Calculated properties

Q: What does HSE06 on r²SCAN geometries give for a Zn atom (bonded to 4 O at 1.88 to 2.12 Å) in amorphous Ga-Zn oxide (Ga:Zn = 1:1) (defect-free, quenched sample 6) (remark: such values missed their lab check; a learned potential made the glass)?
A: The quadrupole coupling C_Q of ⁶⁷Zn is 26.8 MHz.

Task: estimate the HSE06 on r²SCAN geometries result for a Zn atom (bonded to 4 O; 3.77 Å from the defect) at interstitial H (charge +1; as a hydroxyl; nearest metals Ga at 2.5 Å, Zn at 2.5 Å, Zn at 2.8 Å, Ga at 3.0 Å and Zn at 3.3 Å) in amorphous Ga-Zn oxide (Ga:Zn = 1:2) (remark: such values missed their lab check; a learned potential made the glass; includes a lasting rearrangement of the glass).
Answer: quadrupole coupling C_Q of ⁶⁷Zn 28.9 MHz

Task: estimate the HSE06 on r²SCAN geometries result for a Zn atom (bonded to 3 O at 1.89 to 1.93 Å) in a-InGaZnO (In:Ga:Zn = 2:1:3) (melt-quench model no. 7, without defects) (remark: such values missed their lab check; a learned potential made the glass).
Answer: quadrupole coupling C_Q of ⁶⁷Zn 52.5 MHz

Task: estimate the DFT (r2SCAN) result for a Zn atom (bonded to 4 O; 3.51 Å from the defect) at interstitial H (charge -1; as H on metal; nearest metals Zn at 1.6 Å, Zn at 1.7 Å, In at 2.8 Å, Zn at 2.8 Å and Zn at 3.3 Å) in amorphous In-Zn oxide (In:Zn = 1:2) (remark: such values missed their lab check; a learned potential made the glass; usually not the lowest form at this charge).
Answer: quadrupole coupling C_Q of ⁶⁷Zn 17.4 MHz and field-gradient asymmetry η 0.57

Q: What does LAK on r²SCAN geometries give for a Zn atom (neighbours O at 1.91, 1.98, 2.01 and 2.04 Å; nearest metal Ga at 2.87 Å; 2.41 Å from the defect) at interstitial H (charge +1; as a hydroxyl; nearest metals Zn at 2.4 Å, Zn at 2.4 Å, Zn at 2.5 Å, In at 2.8 Å and Ga at 2.8 Å) in amorphous In-Ga-Zn oxide (In:Ga:Zn = 1:3:6) (remark: such values missed their lab check; a learned potential made the glass; includes a lasting rearrangement of the glass)?
A: The quadrupole coupling C_Q of ⁶⁷Zn is -21.3 MHz and the field-gradient asymmetry η is 0.71.

Q: What does LAK on r²SCAN geometries give for a Zn atom (bonded to 5 O; 3.14 Å from the defect) at interstitial H (charge -1; as H on metal; nearest metals In at 1.8 Å, Zn at 2.7 Å, In at 2.8 Å, Zn at 2.9 Å and Zn at 2.9 Å) in amorphous indium zinc oxide with an atomic In:Zn ratio of 1:5 (remark: such values missed their lab check; a learned potential made the glass; usually not the lowest form at this charge; includes a lasting rearrangement of the glass)?
A: The quadrupole coupling C_Q of ⁶⁷Zn is 15.2 MHz.